DFT results

compound & symmetry & case & theory & Bi–S nearest-neighbour bond length for charge +1 [Å] & off-center displacement of Bi (charge state +1) [Å] & Bi–S nearest-neighbour bond length for charge 0 [Å] & off-center displacement of Bi (charge state 0) [Å] & Bi–S nearest-neighbour bond length for charge -2 [Å] & off-center displacement of Bi (charge state -2) [Å] \\
\hline
2H-MoS2 & P63/mmc & Bi on Mo's site & r²SCAN+rVV10 & 2.60 & 0.06 & 2.59 & 0.07 & 2.64 & 0.03 \\